Within HISS+SOC, La2GaSi3 in Pmm2 is found to have a calculated energy gap of 0.00 eV.

rhombohedral Cd4 Mg1 S4 Se1 in R3m, no. 160 was studied in TASK, where its calculated energy gap equals 2.38 eV.

Within r2SCANh, hexagonal lithium niobite (LiNbO₂) in P6₃/mmc, no. 194 is found to have a calculated energy gap of 2.39 eV.

Within AM05, Ti2W3C5 in Amm2 is found to have a calculated energy gap of 0.00 eV.

Within HSE06 hybrid DFT, trigonal zinc titanium nitride (ZnTiN₂) in P3m1, no. 156 is found to have a calculated energy gap of 2.11 eV.

Within DFT (PBEsol), monoclinic Hg1 Mg2 Pb1 Te4 in P2/m, no. 10 is found to have a calculated energy gap of 0.00 eV.

hexagonal magnesium monosulfide (MgS) in P6₃mc, no. 186 was studied in HSE06 hybrid DFT, where its calculated energy gap equals 4.53 eV.

LiCd2GaS4 in I-42m (+1.5% biaxial strain in the (001) plane) was studied in HSE03, where its calculated energy gap equals 2.86 eV.